Calculated properties

Q: What does LDA give for a sheet of FeSe (+2% uniaxial strain along a shortest lattice vector, other dimensions held) (remark: doubtful)?
A: The electronic density of states near the Fermi level (within about 0.2 eV) is 0.639 states/eV per atom, the E_strained − E_unstrained is 2.482 meV per atom and the 2D uniaxial stress σ (positive in tension) is 1.160 N/m.

Q: What does PBE+D3 give for bismuth antimonate (space group P4̄m2, tetragonal) (at p = 4 GPa) (remark: doubtful)?
A: The electronic density of states near the Fermi level (within about 0.2 eV) is 0.225 states/eV per atom.

Q: What does PBE give for MoSiC₂ (space group P6₃mc, hexagonal) (under uniaxial strain of +2% in the [0001] direction)?
A: The electronic density of states near the Fermi level (within about 0.2 eV) is 0.445 states/eV per atom.

Q: What does rSCAN give for Ru₂Rh (space group Cmcm, orthorhombic) (-3% biaxial strain in (100), no Poisson relaxation)?
A: The electronic density of states near the Fermi level (within about 0.2 eV) is 0.750 states/eV per atom.

Q: What does r2SCAN give for La₂PbGeO₆ (space group P4/mmm, tetragonal)?
A: The electronic density of states near the Fermi level (within about 0.2 eV) is 0.500 states/eV per atom.

Q: What does r2SCAN give for VNbS₄ (space group P2/m, monoclinic)?
A: The electronic density of states near the Fermi level (within about 0.2 eV) is 0.390 states/eV per atom, the spin polarisation of the electronic states near the Fermi level is 58.52 % and the maximum atom-resolved spin moment is 1.466 μ_B.

Q: What does LDA give for BiTe (space group Fm-3m) (+1% biaxial strain in the (110) plane)?
A: The electronic density of states near the Fermi level (within about 0.2 eV) is 0.763 states/eV per atom, the E_strained − E_unstrained is 0.453 meV per atom and the average in-plane stress (tensile positive) is 0.424 GPa.

Q: What does PBEsol give for a 2D slab of TaWS₂Se₂?
A: The electronic density of states near the Fermi level (within about 0.2 eV) is 0.481 states/eV per atom.

Q: What does PBE give for Pd₃AuSn₂ (space group P3̄m1, trigonal) (under uniaxial strain of -1% in the [11̄00] direction)?
A: The electronic density of states near the Fermi level (within about 0.2 eV) is 0.342 states/eV per atom.

Task: estimate the PBE result for TaNbW₂C₄ (space group P2/m, monoclinic) ((100) in-plane biaxial strain of +0.5%).
Answer: electronic density of states near the Fermi level (within about 0.2 eV) 0.418 states/eV per atom, E_strained − E_unstrained 0.914 meV per atom and average in-plane stress (tensile positive) 2.801 GPa

Task: estimate the PBE result for Hg₂BiCl (space group R3m, rhombohedral).
Answer: electronic density of states near the Fermi level (within about 0.2 eV) 0.205 states/eV per atom

Q: What does WC give for MoFeAl6 (space group C2/m) (+2.4% biaxial strain in the (100) plane)?
A: The electronic density of states near the Fermi level (within about 0.2 eV) is 0.524 states/eV per atom.

Task: estimate the PBEsol+D3 result for Sn₂Pb₅Si (space group P3m1, trigonal).
Answer: electronic density of states near the Fermi level (within about 0.2 eV) 0.241 states/eV per atom

Task: estimate the PBEsol result for TaNb2N3 (space group P-3m1).
Answer: electronic density of states near the Fermi level (within about 0.2 eV) 0.455 states/eV per atom

Task: estimate the PBE result for ordered Hf₀.₅Ti₀.₅Si₂ (space group Amm2, orthorhombic).
Answer: electronic density of states near the Fermi level (within about 0.2 eV) 0.232 states/eV per atom

Task: estimate the optB88-vdW result for YCd₃ (space group Fm3̄m, cubic) (at p = 1 GPa).
Answer: electronic density of states near the Fermi level (within about 0.2 eV) 0.345 states/eV per atom and average band velocity magnitude at E_F 8.066 10⁵ m/s